Calculated properties

The reaction [C2H2N3]* + HfCl4 → Cl* + [C2H2N3]HfCl3 at a full inhibitor layer of 1,2,4-triazole (bound by triazole + NH2* → C2H2N3* + NH3; 3.4 per nm²) on NH₂/NH-terminated amorphous Si₃N₄ (4.3 NH₂/nm², 4.3 NH/nm²) (slab cell with a surface area of 1.16 nm²) was studied in optB88-vdW//r²SCAN+rVV10 (remark: not checked against measurements; its edge-sharing tetrahedra may be unusually reactive; one patch of a glass that a learned potential made; the slab has a lower form), where its transition-state energy referenced to the reactants at infinite separation equals 0.54 eV, its energy barrier with respect to the adsorbed state equals 2.08 eV, its final-state energy with products adsorbed, relative to reactants at infinite separation equals -0.72 eV and its overall reaction energy, separated reactants to separated products equals 0.26 eV.

The reaction O-H* + MoO2Cl2 → O-MoO2Cl* + HCl at a full inhibitor layer of trimethoxy(propyl)silane (bound by Si(nPr)(OMe)3 + H* → SiC5H13O2* + CH4O; 0.7 per nm²) on methylated amorphous SiO2 (a model of SiOCH), with 2.8 Si-CH3 and 1.4 OH per nm² (1.45 nm² cell) was studied in ωB97M-V//r²SCAN+rVV10 (remark: not checked against measurements; one patch of a glass that a learned potential made; the slab may have a lower form), where its transition-state energy referenced to the reactants at infinite separation equals 0.65 eV, its energy barrier with respect to the adsorbed state equals 1.23 eV, its final-state energy with products adsorbed, relative to reactants at infinite separation equals -0.11 eV and its overall reaction energy, separated reactants to separated products equals 0.25 eV.

The reaction [C3H7O]* + MoCl5 → Cl* + [C3H7O]MoCl4 at a full inhibitor layer of isopropanol (bound by iPrOH + OH* → C3H7O* + H2O; 3.6 per nm²), less one molecule per cell, on OH-terminated amorphous Al₂O₃ (7.2 OH nm⁻²) (slab cell with a surface area of 1.11 nm²) was studied in r²SCAN+rVV10 (remark: not checked against measurements; an unconfirmed saddle; one patch of a glass that a learned potential made; the slab has a lower form), where its transition-state energy referenced to the reactants at infinite separation equals -0.87 eV and its energy barrier with respect to the adsorbed state equals 0.14 eV.

Within rev-vdW-DF2//r²SCAN+rVV10, the reaction HfCp(NMe2)3 → C11H22HfN3* + H* (by C-H scission; HfCp(NMe2)3 = (cyclopentadienyl)tris(dimethylamido)hafnium) at a full inhibitor layer of methanethiol (bound by MeSH → CH3S* + ½ H2; 8.1 per nm²), less one molecule per cell, on bare tungsten(110) (slab cell with a surface area of 1.48 nm²) (remark: not checked against measurements; an unconfirmed saddle; the reference layer relaxed to a lower form) is found to have a transition-state energy referenced to the reactants at infinite separation of 1.80 eV and an ETS(inhibited) − ETS(uninhibited), each at its best site of 4.47 eV.

Within rev-vdW-DF2//r²SCAN+rVV10, the reaction MoO2Cl2 → MoO2Cl* + Cl* at a full inhibitor layer of butylphosphonic acid (bound by BuPO3H2 → PC4H10O3* + ½ H2; 5.7 per nm²), less one molecule per cell, on bare ruthenium(0001) (slab cell with a surface area of 1.57 nm²) (remark: not checked against measurements; from a constrained structure, not a true saddle; the reference layer relaxed to a lower form) is found to have a transition-state energy referenced to the reactants at infinite separation of -1.80 eV and an energy barrier with respect to the adsorbed state of 0.14 eV.

Within optB88-vdW//r²SCAN+rVV10, the reaction [C6H5N]H* + HfCl4 → [C6H5N]HfCl3* + HCl at a full inhibitor layer of aniline (bound by aniline + OH* → C6H6N* + H2O; 2.3 per nm²) on monoclinic ZrO₂(1̄11), hydroxylated (4.5 bridging OH per nm²) (slab cell with a surface area of 1.33 nm²) (remark: not checked against measurements; a higher saddle may lie on the way; from a constrained structure, not a true saddle; the true top may be higher) is found to have a transition-state energy referenced to the reactants at infinite separation of -0.35 eV and an energy barrier with respect to the adsorbed state of 1.12 eV.

Within HSE06-D3(BJ)//r²SCAN+rVV10, the reaction [C6H6N]* + HfCl4 → Cl* + [C6H6N]HfCl3 at a full inhibitor layer of aniline (bound by aniline + OH* → C6H6N* + H2O; 4.2 per nm²), less one molecule per cell, on OH-terminated amorphous HfO₂ (6.7 OH nm⁻²) (slab cell with a surface area of 1.19 nm²) (remark: not checked against measurements; from a constrained structure, not a true saddle; one patch of a glass that a learned potential made; the products lie above the transition state) is found to have a transition-state energy referenced to the reactants at infinite separation of -0.24 eV.

Within rev-vdW-DF2//r²SCAN+rVV10, the reaction RuO4 → RuO3* + O* at a full inhibitor layer of butylamine (bound by BuNH2 → C4H10N* + ½ H2; 5.6 per nm²) on bare TiN(100) (1.78 nm² cell) (remark: not checked against measurements; an unconfirmed saddle; its electronic state is in doubt; other bonds change too; the inhibitors move aside, over an unknown barrier) is found to have a transition-state energy referenced to the reactants at infinite separation of -4.45 eV and an ETS(inhibited) − ETS(uninhibited), each at its best site of 1.17 eV.

Within optB88-vdW//r²SCAN+rVV10, the reaction Ru(tmm)(CO)3 → C7H5O3Ru* + H* (by C-H scission; Ru(tmm)(CO)3 = tricarbonyl(trimethylenemethane)ruthenium) at a full inhibitor layer of trimethoxy(propyl)silane (bound by Si(nPr)(OMe)3 → SiC5H13O2* + CH2O* + ½ H2; 2.0 per nm²) on bare molybdenum(110) (slab cell with a surface area of 1.54 nm²) (remark: not checked against measurements; an unconfirmed saddle) is found to have a transition-state energy referenced to the reactants at infinite separation of 0.36 eV, an energy barrier with respect to the adsorbed state of 1.21 eV and an ETS(inhibited) − ETS(uninhibited), each at its best site of 4.65 eV.

The reaction [C6H13S]* + Ru(EtCp)2 → EtCp* + [C6H13S]Ru(EtCp) (Ru(EtCp)2 = bis(ethylcyclopentadienyl)ruthenium) at a full inhibitor layer of hexanethiol (bound by HexSH → C6H13S* + ½ H2; 6.1 per nm²), less one molecule per cell, on bare Cu(111) (1.48 nm² cell) was studied in r²SCAN+rVV10 (remark: not checked against measurements; a lower path may exist; an inhibitor lifts off the surface, over an unknown barrier; from a constrained structure, not a true saddle), where its transition-state energy referenced to the reactants at infinite separation equals 5.47 eV and its energy barrier with respect to the adsorbed state equals 6.14 eV.

The reaction O-H* + Ru(tmm)(CO)3 → O-Ru(CO)3(tmm·H)* (Ru(tmm)(CO)3 = tricarbonyl(trimethylenemethane)ruthenium) at a full inhibitor layer of bis(dimethylamino)dimethylsilane (bound by SiMe2(NMe2)2 + H* → SiC4H12N* + C2H7N; 2.0 per nm²) on amorphous TiO2 with 4.1 OH per nm² (1.46 nm² cell) was studied in rev-vdW-DF2//r²SCAN+rVV10 (remark: not checked against measurements; an unconfirmed saddle; one patch of a glass that a learned potential made), where its transition-state energy referenced to the reactants at infinite separation equals 1.03 eV, its energy barrier with respect to the adsorbed state equals 1.53 eV and its ETS(inhibited) − ETS(uninhibited), each at its best site equals 0.68 eV.